According to TPSS, Cs₂Au₂SeS₅ (space group C2) has an electron effective mass of 0.70 m₀.
According to r2SCAN+D3(BJ), C₁₀H₁₀Br₆IN₂P (space group C2/m) has a ΔHf of -0.2 eV per atom.
According to PBEsol, Pd₃S (space group Cmcm) (-2% biaxial strain in the (010) plane) has a mean atomic volume of 15 Å³/atom.
According to HSE06, MgCu₂SnTe₄ (space group I4̄2m) has a mean atomic volume of 30 Å³/atom.
According to r2SCAN, TiWAl₁₀ (space group P312) has a second-order elastic constant C13 of 61.92 GPa, a second-order elastic constant C33 of 247.4 GPa, a second-order elastic constant C44 of 89.96 GPa, a maximum site-projected spin moment of 0.783 Bohr magnetons, a νH of 0.234 and a polycrystalline longitudinal elastic wave velocity vl of 7.067 km/s.
According to PBEsol, RhAg3Cu4 (space group Pmm2) has a theoretical density of 10.33 g/cc, an average nearest-neighbour interatomic distance of 2.604 angstrom, a lattice parameter a of 3.788 angstrom, a cell length b of 3.913 angstrom, a c-axis length of 7.381 angstrom and a Rh-site bond length averaged over the 12 nearest neighbours of 2.692 angstrom.
According to HSE06+D3(BJ), HfZrTaS₆ (space group P3m1) (at 0.5 GPa) has an average DOS within approximately ±0.2 eV of the Fermi level of 0.205 states/eV per atom.
According to PBEsol, Ni3Pt4Cu (space group P4/mmm) (+1% uniaxial strain along [001]) has a strain energy per atom of 0.630 meV atom⁻¹ and a uniaxial normal stress (compression negative) of 1.521 GPa.
At the HSE06 level, HfCoIn₅ (space group P4/mmm) (remark: without LO-TO splitting) shows a highest Γ-point phonon frequency of 206 1/cm.
According to r2SCAN, Ru₄Co₂MnNi (space group Amm2) (remark: doubtful) has an average DOS within approximately ±0.2 eV of the Fermi level of 0.926 states/eV per atom, a spin polarisation near the Fermi level of 14.60 %, a G_VRH of 113.7 GPa, a Hill-averaged Young's modulus of 291.7 GPa, a maximum site-projected spin moment of 3.228 Bohr magnetons and a νH of 0.282.
According to AM05, Ba₃Sr₃Zn₂CdIn₃ (space group Imm2) (remark: doubtful: it includes the strain energy of another functional's geometry) has a ΔHf of -0.3 eV per atom.
According to r2SCAN, Sn3Si2 (space group R-3m) (+1% biaxial strain in the (0001) plane) has an average DOS within approximately ±0.2 eV of the Fermi level of 0.027 states/eV per atom, a strain energy per atom of 2.270 meV atom⁻¹ and an average in-plane normal stress (+ tensile, − compressive) of 1.268 GPa.
At the PET-OMat-S (machine-learned potential) level, Ti₂AlN (space group P6₃/mmc) shows a ΔHf of -1.2 eV per atom.
According to HSE06, CdSb₄Te₇ (space group P3̄m1) (on the lattice of MgSb4Te7) has a calculated VBM–CBM gap of 0.4 eV.
According to BEEF-vdW, Cu₄BeZnGe₂Se₆Te₂ (space group Pm) (-1.6% biaxial strain in the (001) plane) has a strain energy per atom of 4.272 meV atom⁻¹ and an average in-plane normal stress (+ tensile, − compressive) of -1.794 GPa.
According to PBEsol+DMFT, Sc₂MnGeO₆ (space group R3) has a max. long-lived d moment (PM state) of 4.813 Bohr magnetons and a maximum short-time (τ = 0) d-shell moment of 4.832 Bohr magnetons.